Ag4Au2Cu (Immm) | r²SCAN (remark: doubtful: the cell and its end members may not have kept one structure) | energy of mixing ΔE_mix (reference states: Ag6Cu and Au6Cu, both in space group Immm): -36.44 meV atom⁻¹